crystal & space group & system & functional & specific surface energy [J/m^2] \\
\hline
FrRb$_2$Br$_3$ & P$\bar{3}$m1 & (10$\bar{1}$0)-oriented surface, 17.1 Å film & PET-MAD-S 1.6 (machine-learned potential) & 0.3 \\
Y$_2$IrNi & Fm$\bar{3}$m & (1 1 0)-oriented surface, 11.9 Å film & GGA-PBEsol & 1.3 \\
Ta$_2$Se$_3$ & P2$_1$/m & (0 1 0)-oriented surface, 8.4 Å film & PET-OMat-S (machine-learned potential) & 0.8 \\
IrRhZnAl & F$\bar{4}$3m & (1 1 0)-oriented surface, 4.2 Å film & GGA-PBEsol & 2.3 \\